Simulation summary

Bi8In3IrTa3SbO28 in P1; HSE; volume: 14.1 Å³/atom